Simulation summary

Crystal; Symmetry; System; Method; Remark; Result
ZnMgO2; Pmc21; Mg-site Ge, alloy with ordered site occupancies; DD-RSH-CAM; this charge state isn't settled; "d_NN(Ge–O) at q = +2 1.76 Å; off-centre displacement of the Ge atom at charge +2 0.03 Å; d_NN(Ge–O) at q = 0 1.89 Å; off-centre displacement of the Ge atom at charge 0 0.04 Å"
aqueous conversion of [Pt(C2H6NO)(OH)3(H2O)] (octahedral, singlet, ligand bound by 1 alcohol O and 1 amine N) to [Pt(C2H7NO)(OH)4(H2O)] (octahedral, singlet, ligand bound by 1 amine N, protonated at alcohol O); -; "balanced by liquid water; ligand, in any protonation state: ethanolamine"; PBE0-D3(BJ)/SMD//B3LYP-D4 with no outer waters; not checked against measurements; standard Gibbs energy change at 25 °C 7.5 kJ mol⁻¹
V_O near the nitrided SiO2/polar-face 4H-SiC interface; -; 0.4 Å into the amorphous SiO2 from interface 1, the Si face, (0001), of 4H-SiC against nitrided SiO2, total charge 0, reaction: Si-Si + HCl → Si-Cl + H-Si; RPBE + transition-state theory with a kT/h prefactor; "one path at one site in one model; may include a change elsewhere in the stack; not checked against measurements"; "log10 k_f (k_f in s⁻¹, ZPE-corrected) at 125 °C 3.0; log10 k_f (k_f in s⁻¹, ZPE-corrected) at 400 °C 7.3; zero-point-corrected log10 of the reverse reaction rate in s⁻¹ at 125 °C -5.8; zero-point-corrected log10 of the reverse reaction rate in s⁻¹ at 400 °C 2.1"
OH-covered monoclinic HfO2(-111) (2.3 terminal OH nm⁻², 2.3 bridging OH nm⁻²); -; band of the umbrella of CH3 bonded to C (2 modes per cell) at the reacting site after the step O-H* + GaEt3 → O-GaEt2* + C2H6, computational cell 1.3 nm² in area; DFT-PBEsol; "such values missed their lab check in r2SCAN+rVV10; the product may have lower forms"; intensity-weighted band centre (harmonic) 1332 cm^-1
InSb (F-43m) with Sn on 3.12% of the Sb sites (4.5×10²⁰ cm⁻³); -; periodic array of neutral dopants, at the undoped r2SCAN+rVV10 lattice, no spin-orbit coupling; DFT-r2SCAN; not checked against measurements; "E_V(doped) − E_V(undoped) with the host cores aligned 0.088 eV; remaining spectral weight at the top of the valence band 96 %; proportion of the VBM wavefunction residing on Sn 4.3 %; energy shift of the bottom of the conduction band on doping, with the cores of the host atoms lined up 0.065 eV; band-unfolding weight of the CBM state 99 %; projection of the CBM state onto Sn 1.1 %"
tetragonal STO; -; defect pair of Ti-site Mg and an O vacancy defect, charge +1, spin 1/2, on the O site with 4 Sr and 2 Ti at a mean 2.49 Å, about C1 symmetry, nucleus: Sr with 11 O at 2.60 to 2.84 Å, 2.6 Å from the atom with the most spin; DD-PBE0 on HSE06 geometries; "this charge is never the stable one; some of the distortion may be the host's own"; "⁸⁷Sr quadrupole coupling e²Qq/h -28.8 MHz; local spin population from Voronoi analysis -0.004 electrons"
quartz (silica); P3221; defect pair of Si-site Sn and Si-site Zr, charge +1, spin 1/2, about C1 symmetry, nucleus: Zr with 6 O at 1.89 to 2.74 Å, part of the defect, 2.33 Å from the atom with the most spin; DFT-HSE06; "the isotropic part is numerically unsure by about 3 MHz; the isotropic part lacks core polarization"; a_iso(⁹¹Zr) 12.2 MHz
acid dissociation [La(C4H4O6)(H2O)7]⁺(aq) ⇌ [La(C4H3O6)(H2O)6](aq) + H2O + H⁺(aq); -; ligand, in any protonation state: L-tartrate; r2SCAN-D4/SMD//B3LYP-D4 with no outer waters and a literature proton hydration energy; "the same calculation in ωB97M-V/SMD missed its lab check; the method's mean absolute error on like measurements is 4.0 log units"; pKa (25 °C) 11.2
AlInP2; P-4m2; Pt in an interstitial position; DFT-HSE06; "a lower state may be missing; this method missed its lab check on levels"; "no-phonon line energy for electron trapping by the defect in charge state +1 1.79 eV; relaxation energy for electron capture in charge state +1 0.41 eV; average phonon energy for electron capture in charge state +1 25 meV; lower bound on the Huang–Rhys factor S for electron capture in charge state +1 16.3; classical electron capture barrier ΔE_b (initial charge +1) 1.18 eV; photoluminescence peak energy for radiative recombination of a conduction-band electron with the defect in charge state +1 1.38 eV"
the reaction CHCCHCHCCH* → CHCCHCHCC* + H* on Rh(100); -; -; RPBE//rev-vdW-DF2; not checked against measurements; reaction energy at infinite separation of the adsorbed species 0.12 eV
aqueous reaction of the OH⁻ ion with Sn(OH)3-NHSn(OH)3 (a model cluster for the oxidised surface of tin nitride) that breaks the Sn–N bond; -; with 3 extra water molecules treated explicitly, 1 mol L⁻¹ etchant, via hydrolysis; ωB97M-V/C-PCM//B3LYP-D4; "this method missed its lab check; the change with temperature is unreliable; the metal has fewer neighbors than in many solids, so may react far more easily than its film; the metal may hold too few waters; ωB97M-V's barriers on metals are below measured ones; forms with a further bridge, which can be much lower, were left out"; common logarithm of the transition-state theory (TST) rate per bond per second in 1 molar etchant at 80 °C 3.9
amorphous multicomponent oxide with In, Ga and Zn cations in a mole ratio of 1:2:1; -; "In atom (bonded to 6 O; to 5 O without the defect; 3.18 Å from the defect) at interstitial H (charge -1; as a hydroxyl; nearest metals In at 2.7 Å, In at 2.9 Å, Ga at 3.1 Å, Ga at 3.2 Å and In at 3.2 Å)"; HSE06 on r2SCAN geometries; "such values missed their lab check, which had only other elements; a learned potential made the glass; metals trap two of the electrons, and in HSE06 such forms are almost never as stable as charge +1; includes a lasting rearrangement of the glass"; ¹¹⁵In NQCC (C_Q) 213 MHz
O vacancy near the interface of ZrO2 on SiO2 on Si(001); -; amorphous SiO2 at its second interface with ZrO2 (interface 3), 0.4 Å into the SiO2, site with 1 bonds to Si and 2 to Zr; DFT-HSE06; "one site in one model; one charge is only metastable; not converged with the cell's size; this method missed its lab check"; "ε(+1/0) − E_VBM, Si -0.95 eV; trap depth below the Si conduction band, +1/0 transition 2.08 eV; ε(+1/0) − E_VBM, a-ZrO2 2.35 eV; E_CBM(a-ZrO2) − ε(+1/0) 2.72 eV; ε(+1/0) − E_VBM, a-SiO2 2.89 eV; E_CBM(a-SiO2) − ε(+1/0) 4.58 eV"
intermediate in the aqueous oxidation of the Si-Si bond of SiHF-Si on an edge of a ten-atom cage cut from silicon and capped with H, as on a (100) face (a cluster model of silicon) by ClO⁻; -; "3 further explicit waters, etchant at 1 mol/L, multistep oxidation; at this point: adduct"; ωB97M-V/SMD//B3LYP-D4; -; "Wiberg index of the scissile Si–Si bond to the leaving group 0.90; IAO partial charge of the central Si 0.78 e; partial charge on the leaving silicon from intrinsic atomic orbital analysis -0.01 e; Wiberg index of the Si–O bond just formed 0.44"
amorphous ternary oxide containing gallium and zinc in a mole ratio of 2 to 1; -; "Ga atom (with a share of the trapped electrons; neighbours O at 1.88, 1.89 and 2.01 Å; nearest metal Zn at 2.39 Å; 3.34 Å from the defect) at interstitial H (charge -1; as a hydroxyl; nearest metals Ga at 2.5 Å, Zn at 2.6 Å, Ga at 2.7 Å, Zn at 2.7 Å and Zn at 2.9 Å)"; HSE06 on r2SCAN geometries; "such values missed their lab check; a learned potential made the glass; metals trap two of the electrons; includes a lasting rearrangement of the glass"; "⁷¹Ga QCC (C_Q) -32.2 MHz; η (EFG) 0.50"
amorphous multicomponent oxide with In, Ga and Zn cations in a mole ratio of 1:4:1; -; "Ga atom (bonded to 4 O; 3.43 Å from the defect) at interstitial H (charge -1; as H on metal; nearest metals Ga at 1.6 Å, Ga at 2.1 Å, In at 3.1 Å, Ga at 3.3 Å and Ga at 3.4 Å)"; LAK on r2SCAN geometries; "such values missed their lab check; a learned potential made the glass; usually not the lowest form at this charge; includes a lasting rearrangement of the glass"; ⁷¹Ga QCC (C_Q) 12.8 MHz